Computed values

r2SCAN+rVV10 run on SiO2(101) (α-cristobalite, 4.9 single silanols/nm²), band of the Hf-O stretch of OH bonded to Hf (mixed with the motion of the slab's own bonds; the highest in wavenumber of 3 such; one mode per cell) at the reacting site before the step Hf-O-H* + GaMe3 → Hf-O-GaMe2* + CH4 (earlier: HfCl4 binds at O-H and loses Cl as HCl, then H2O replaces the grafted group's Cl with OH, releasing HCl (three times)), 1.6 nm² cell (remark: not checked against measurements; less sure, as it couples to atoms that were held) finished: infrared band strength per cell for out-of-plane polarisation = 98 km/mol